First-principles data

r2SCAN gives the (010) surface of HfZrO [P21/c] an E_vac − EF of 4.12 eV.
r²SCAN, for the best-conducting or the mean polarisation gives Li63Al8N8 [P3m1] (wavelength: 800, thickness: 10) a first plasmon energy Ep (best-conducting or mean polarisation) of 5.43 eV.
r²SCAN+DMFT at 600 K, paramagnetic, with an assumed rate for phonons predicts that V3O4 [I4132] (double counting: following, bands: r2scan, kelvin: 600) has a ρ_DMFT(600 K) of 467 μΩ cm and a thermoelectric power calculated within DMFT at 600 K of 32 uV/K.
DD-r²SCANH with spin-orbit coupling predicts that RbLi2I2Br [Pmn21] has an offset of the lowest direct gap above the band gap computed with DD-r²SCANH of 0.00 eV.